{"formula": "monoclinic ZrO2", "case": "yttrium atom occupying a zirconium lattice site, charge +1, spin 1, about C1 symmetry, nucleus: Y with 7 O at 2.17 to 2.37 Å, part of the defect, 2.37 Å from the atom with the most spin", "xc": "r²SCAN on HSE06 geometries", "remark": "a lower, rearranged state exists; the isotropic part lacks core polarization", "isotropic HFCC of ⁸⁹Y [MHz]": 2.70, "⁸⁹Y dipolar hyperfine coupling constant T (A∥ = A_iso + 2T) [MHz]": -0.23}
{"formula": "(101) face of α-cristobalite (SiO2) bearing 4.9 single silanols (≡Si–OH) per square nanometre", "case": "reaction Y-O-H* + ZrCl4 → Y-O-ZrCl3* + HCl (next cycle's ligand exchange; following O-H* + YCp3 → O-Y(C5H5)2* + CpH and then O-Y(C5H5)2* + H2O → O-Y(C5H5)(OH)* + CpH and then O-Y(C5H5)(OH)* + H2O → O-Y(OH)2* + CpH; the grafted Y is bonded to three O and one OH of the surface), slab area 1.63 nm² per cell", "xc": "HSE06-D3(BJ)//r²SCAN+rVV10", "remark": "a surface group had already gained or lost an atom, unlike in the equation; the starting fragment isn't quite the equation's", "calculated E_gap (thin slab, incl. surface states, before reaction) [eV]": 6.60, "pre-reaction HOMO level of the slab relative to E_vac [eV]": -7.75, "lowest unoccupied energy level of the starting slab with respect to vacuum [eV]": -1.15, "calculated band gap of the thin slab at the transition state (surface states included) [eV]": 4.33, "calculated thin-slab band gap including surface states after the reaction and removal of any gaseous product [eV]": 5.87, "energy of the slab's highest occupied state with respect to vacuum after reaction and desorption of any gaseous byproduct [eV]": -8.33}
{"formula": "interstitial H in amorphous In-La-O with an In/La atomic ratio of 5/1", "case": "average of 5 sites, each coordinated by 2 In", "xc": "HSE06", "remark": "a learned potential made the glass; not checked against measurements", "easiest single-hop barrier for hydrogen migration among the metal cations, charge state -1 [eV]": 0.58}
{"formula": "cubic C", "sg": "Fd-3m, no. 227", "case": "hydrogen at an interstitial site paired with the vacancy, spin-polarized, total moment 2 μB at charge state -1 and 1 μB at charge state -2", "xc": "r2SCAN", "remark": "such energies were too low in their lab check", "classical (Franck-Condon) emission energy for radiative electron capture at charge -1 [eV]": 0.37, "vertical photoionisation energy for electron release from charge state -2 [eV]": 0.63, "vertical optical emission energy, defect to valence band, charge -2 before capture [eV]": 3.73, "vertical photoionization energy for hole emission from charge state -1 [eV]": 3.99}
{"formula": "dangling O bond (O bonded to only one Si) near the amorphous SiO2/single-layer MoS2 interface", "case": "1.1 Å into the amorphous SiO2 from interface 2, total charge 0, reaction: O-H + H′2 → O-H′ + HH′", "xc": "HSE06+D3(BJ)", "remark": "one path at one site in one model; this method missed its lab check", "activation energy of the forward reaction [eV]": 3.03, "back-reaction barrier, E_b,rev [eV]": 3.01, "reaction energy, ΔE [eV]": 0.01}
{"formula": "the reaction Ta(CH3O)(NH3)* → Ta(CH3O)(NH2)* + H* on N-terminated ε-TaN(10-11)", "xc": "rev-vdW-DF2", "remark": "this method missed its lab check", "activation energy (E_a) relative to the adsorbed reactant state [eV]": 0.51}
{"formula": "HfSiO4", "sg": "I41/amd", "case": "Y on Hf's site next to interstitial H, in its lowest form at each charge", "xc": "HSE06", "remark": "not checked against measurements", "defect relaxation volume for q = 0 [Å3]": 9.7, "rate of change of formation energy with (001) in-plane biaxial tensile strain at charge 0 [meV/%]": -186, "strain sensitivity of the defect formation energy under [100] uniaxial tensile stress, signed minimum over orientations (q = 0) [meV/%]": -111, "highest slope of formation energy vs. tensile strain among defect orientations, uniaxial stress along [100], charge 0 [meV/%]": -66}
{"formula": "a-In-Ga-O (cation ratio In:Ga = 1:5)", "case": "Ga atom (bonded to 5 O at 1.88 to 2.08 Å), sample 8, generated by quenching, no defect introduced", "xc": "HSE06 on r²SCAN geometries", "remark": "such values missed their lab check; a learned potential made the glass", "⁷¹Ga C_Q [MHz]": -13.8}
{"formula": "porous organosilicate glass (SiCOH) with two methyl groups to three Si (modelled as Si27C18O45H54)", "case": "reaction Si-O + H2S → Si-SH + H-O of one molecule with one Si-O bond, at one 1.63 Å bond picked for a low transition state, with the attacked Si bonded to 3 O and 1 C, and the leaving O to 2 Si at an angle of 144° to the bond, with the molecule beside it, before it reacts", "xc": "r²SCAN+rVV10", "remark": "the glass is a bond-switching model", "net Bader charge of the silicon atom under attack [e]": 3.16, "Bader charge on the leaving O atom [e]": -1.65, "Bader charge on the S atom of the molecule [e]": 0.06, "Bader charge of the transferred hydrogen [e]": -0.03}
{"formula": "pristine wurtzite ZnO(10-10)", "case": "surface Zn atom (bonded to 3 O, and to N of the adsorbate; 0.1 Å below the adsorbate-free surface's top heavy atom) beside the adsorbed product of the step SiH(NMe2)3 → SiH(NMe2)2* + NMe2*, coverage 0.75 × 10¹⁴ cm⁻²", "xc": "r²SCAN+rVV10", "remark": "the product may have lower forms", "min. Zn-O bond distance [angstrom]": 1.90, "maximum bond distance r_max(Zn–O) [angstrom]": 2.23, "Zn–N bond length to the adsorbate [angstrom]": 2.07}
{"formula": "rock salt MgO", "case": "boron atom occupying a magnesium lattice site paired with a boron atom occupying a magnesium lattice site, q = +2, point group C_i", "xc": "HSE06 at r²SCAN's lattice", "average distance between the other boron atom of the defect pair and 3 neighboring oxygen atoms [angstrom]": 1.399, "average distance between one of the two defect B atoms and 3 neighboring O atoms [angstrom]": 1.398}
{"formula": "a-In-Ga-O (cation ratio In:Ga = 3:1)", "case": "O atom (of those within 4 Å) whose 1s level changes most at an O vacancy holding one H (charge -1; with two electrons trapped on metals)", "xc": "r²SCAN ΔSCF", "remark": "not checked against measurements; a learned potential made the glass; without the cell's charged background, about 0.2 eV higher per unit of positive charge; most sites may ionize in a larger cell; some sites aren't minima in HSE06; some sites include a lasting rearrangement of the glass; most sites are probably less stable than at charge +1", "average O 1s binding energy shift of 18 sites with respect to the O average in the defect-free film [eV]": -0.28, "shift in O 1s core-electron binding energy (ΔCEBE) from the O average of the film without defects, minimum of 18 sites [eV]": -0.87, "XPS binding-energy shift of O 1s from the oxygen average in the defect-free film (highest value among 18 sites) [eV]": 0.47, "O 1s core-level binding energy shift relative to the O average in the defect-free film, averaged over the 5 sites bonded to 2 In and 1 Ga [eV]": -0.10, "mean O 1s binding energy of the 7 sites bound to 3 In minus that of all O atoms in the defect-free film [eV]": -0.63, "O 1s core-level binding energy shift relative to the O average in the defect-free film, averaged over the 3 sites bonded to 3 In and 1 Ga [eV]": -0.05}
{"formula": "aminated monoclinic HfO2(001) with surface densities of 3.8 bridging NH2/nm² and 3.8 bridging OH/nm²", "case": "band of the scissor of NH2 bonded to two Hf (3 modes per cell) at the reacting site before the step N-H* + HfCl4 → N-HfCl3* + HCl, supercell cross-section 1.1 nm²", "xc": "rev-vdW-DF2", "remark": "such values missed their lab check in r2SCAN+rVV10", "harmonic vibrational frequency (intensity-weighted average) [cm-1]": 1519}
{"formula": "cubic BN", "sg": "F-43m, no. 216", "case": "hydrogen at an interstitial site paired with a carbon atom occupying a nitrogen lattice site, charge -1, spin 1/2, about Cs symmetry, nucleus: N with 1 H at 1.04 Å and 3 B at 1.53 Å, 2.38 Å from the atom with the most spin", "xc": "HSE06", "remark": "this charge is never the stable one; the sign means little, as η is near 1", "¹⁴N nuclear quadrupole coupling constant [MHz]": 0.38, "EFG asymmetry parameter η": 0.94}
{"formula": "gas-phase protolysis Ru(CH3)Cp(CO)2 + CH3OH → Ru(CH3O)Cp(CO)2 + CH4", "xc": "PW6B95-D3(BJ)//ωB97X-D3(BJ)", "remark": "the same calculation in ωB97M-V missed its lab check on activation energies", "enthalpy of the singlet transition state for step 1 of 2 relative to the separated reactants at 298 K [kJ mol⁻¹]": 158.3}
{"formula": "antiparallel GaSe-type AlSe/HfSe2 heterobilayer (AlSe on top) in AbC/BaaB stacking", "case": "bottom-up stacking notation, uppercase anions, strained into a commensurate 1×1 cell", "xc": "rev-vdW-DF2", "remark": "not checked against measurements", "electrostatic potential offset between vacuum plateaus (top minus bottom) [mV]": -0.6, "interlayer C-mode frequency (rigid-layer approximation) [cm-1]": 11.7, "rigid-layer breathing mode frequency [cm-1]": 28.3}